Calculated properties

| crystal | space group | theory | volume [Å³ per atom] |
|---|---|---|---|
| Cu₃LaGe | Cmcm | r2SCAN+rVV10 | 17.4 |
| Sb₂Si₃O₉ | P6₃/m | r2SCAN+rVV10 | 13.4 |
| fresnoite-type V₃K₂O₈ | - | r2SCAN+U | 16.0 |
| Cu₂SrSb₂ | C2/m | r2SCAN | 22.7 |